Simulation summary

Calculations on an ordered monolayer of the thiol C6H5F9S (R-SH → RS* + H*, R = 1H,1H,2H,2H-perfluorohexyl, H* on a surface anion) on bare rutile SnO2(110) (1.86 molecules per nm², 2 per cell) with rev-vdW-DF2 (remark: sensitive to the slab's thickness) yield a number of gauche defects in the tails of 0 per cell, a mean molecule–substrate bond count of 1 per molecule and an average S–Sn bond length (molecule–surface) of 2.50 angstrom.